First-principles data

formula; symmetry; system; method; remark; result
YCu4Ga6; P-6m2, hexagonal; Al at the Ga position (Al_Ga) (12-fold site), 1 out of 18; PBEsol; -; DOS near E_F (about ±0.4 eV) 0.318 states/eV per atom
ZrAuZn2; Fm-3m, cubic; (110) facet, slab thickness = 6.7 Å; HSE06; doubtful: it includes the strain energy of another functional's geometry; specific surface energy 1.28 J m⁻²
TaNiGe; Pnma, orthorhombic; (001) facet, slab thickness = 7.1 Å; r2SCAN+rVV10; -; DOS near E_F (about ±0.2 eV) 0.822 states/eV per atom
Ti3RuPd4; P4/mmm, tetragonal; -; r2SCAN+D3(BJ); -; enthalpy of formation -0.69 eV/atom
tetragonal Fe2B; I4/mcm; Ga substituting for Fe, 1 in 16; HISS; -; "DOS near E_F (about ±0.4 eV) 0.225 states/eV per atom; spin polarisation in the vicinity of the Fermi level -5.64 %; total spin moment per cell 39.59 μB; largest on-site spin moment 2.986 μB"
Ni3AgAl4; R3m, rhombohedral; (11-20) facet, slab thickness = 6.8 Å; r2SCAN; -; "DOS near E_F (about ±0.2 eV) 0.554 states/eV per atom; spin polarisation in the vicinity of the Fermi level -41.26 %; largest on-site spin moment 0.897 μB"
Li2NbO3; C2/m, monoclinic; -; r2SCAN+D3(BJ)-ATM; -; m_e* 1.78 m₀
ordered Ba0.5Sr0.125Ca0.375Te; R-3m, rhombohedral; -; TM; doubtful: it includes the strain energy of another functional's geometry; enthalpy of formation -1.78 eV/atom